DFT results

InGaZnO₄ (amorphous, low density, 5.53 g/cm³), In atom (neighbours O at 2.15, 2.15, 2.18, 2.22, 2.30 and 2.45 Å; H at 2.15 Å; nearest metal Zn at 2.93 Å; 2.15 Å from the defect) at interstitial H (charge 0; as H on metal; nearest metals Zn at 1.8 Å, In at 2.2 Å, In at 3.0 Å, Zn at 3.1 Å and Zn at 3.3 Å); r2SCAN meta-GGA (remark: a learned potential made the glass; the structure isn't a minimum in HSE06; this method's Ga and In couplings were 30 to 70% too small in two measured radicals; the isotropic part lacks core polarization; this form is never the stable one in HSE06); isotropic hyperfine constant A_iso of ¹¹⁵In: -163 MHz; weakest principal hyperfine coupling to the indium-115 nucleus: -147 MHz; middle eigenvalue of the In-115 hyperfine matrix (ordered by magnitude): -170 MHz; ¹¹⁵In hyperfine coupling tensor principal component (largest in magnitude): -172 MHz